crystal	space group	method	elastic constant (C11) [GPa]	elastic constant (C12) [GPa]	elastic constant (C13) [GPa]	elastic constant (C22) [GPa]	elastic constant (C23) [GPa]	elastic constant (C33) [GPa]
Mo1 V1 W4	C2/m	DFT (r2SCAN)	498	181	198	512	182	497